{"formula": "Hg2CdSTe2", "sg": "Cm", "xc": "DFT (r2SCAN)", "formation enthalpy [eV atom⁻¹]": -0.33}
{"formula": "Al2Ga4As5P", "sg": "Cm", "xc": "optPBE-vdW", "formation enthalpy [eV atom⁻¹]": -0.41}
{"formula": "Cd3ZnSr2Ge2Si2", "sg": "C2", "xc": "PET-OMAD-S (machine-learned potential)", "formation enthalpy [eV atom⁻¹]": -0.31}
{"formula": "Mo4HfSe9Te", "sg": "P3m1", "xc": "r2SCAN+rVV10", "formation enthalpy [eV atom⁻¹]": -0.58}
{"formula": "La5TiAl2C2", "sg": "I4/mmm", "xc": "PET-MAD-S 1.6 (machine-learned potential)", "formation enthalpy [eV atom⁻¹]": -0.28}
{"formula": "chalcopyrite InAuTe2", "xc": "MS1", "formation enthalpy [eV atom⁻¹]": -0.27}
{"formula": "Au2LaSrP2", "sg": "P-3m1", "xc": "DFT (r2SCAN)", "formation enthalpy [eV atom⁻¹]": -1.10}
{"formula": "SnTi2S5Se", "sg": "P3m1", "xc": "hybrid DFT (HSE06)", "remark": "doubtful: it includes the strain energy of another functional's geometry", "formation enthalpy [eV atom⁻¹]": -1.07}
{"formula": "Zn4PbSe3Te2", "sg": "R3m", "xc": "DFT (PBEsol)", "formation enthalpy [eV atom⁻¹]": -0.45}
{"formula": "Y4CNO2", "sg": "I4/mmm", "xc": "DFT (r2SCAN)", "formation enthalpy [eV atom⁻¹]": -2.31}
{"formula": "YSc2InN4", "sg": "P4/mmm", "xc": "DFT (PBEsol)", "formation enthalpy [eV atom⁻¹]": -1.39}
{"formula": "Sn2CuAg", "sg": "P4/mmm", "xc": "PET-OMat-S (machine-learned potential)", "formation enthalpy [eV atom⁻¹]": 0.12}
{"formula": "AlGa2In2As5", "sg": "Imm2", "xc": "MACE-MPA-0+D3(BJ) (machine-learned potential)", "formation enthalpy [eV atom⁻¹]": -0.27}
{"formula": "AlTlCu2Se2S2", "sg": "P1", "xc": "DFT (r2SCAN)", "formation enthalpy [eV atom⁻¹]": -0.58}
{"formula": "Zn2Ge", "sg": "Fm-3m", "xc": "RPA@r2SCAN", "formation enthalpy [eV atom⁻¹]": 0.07}
{"formula": "RbK2OCl", "sg": "P4/mbm", "xc": "DFT (PBEsol)", "formation enthalpy [eV atom⁻¹]": -1.41}
{"formula": "Zn4S3Te", "sg": "P-4m2", "xc": "PET-OMat-S (machine-learned potential)", "formation enthalpy [eV atom⁻¹]": -0.69}
{"formula": "MgWN2", "sg": "P63mc", "xc": "RPA@r2SCAN", "formation enthalpy [eV atom⁻¹]": -0.63}
{"formula": "Li2GeSiS4", "sg": "Fmm2", "xc": "SCAN", "formation enthalpy [eV atom⁻¹]": -0.96}
{"formula": "Ca4PSbBr2", "sg": "P2/m", "xc": "PET-OMAD-S (machine-learned potential)", "formation enthalpy [eV atom⁻¹]": -1.52}
{"formula": "B2PAs", "sg": "P-4m2", "xc": "hybrid DFT (HSE06)", "formation enthalpy [eV atom⁻¹]": -0.29}
{"formula": "V3HfC4", "sg": "Pm-3m", "xc": "r2SCAN-L", "formation enthalpy [eV atom⁻¹]": -0.56}
{"formula": "AuBaSi", "sg": "Pmma", "xc": "PET-OMAD-S (machine-learned potential)", "formation enthalpy [eV atom⁻¹]": -0.57}
{"formula": "AlGaAs2", "sg": "C2/m", "xc": "DFT (PBEsol)", "formation enthalpy [eV atom⁻¹]": -0.18}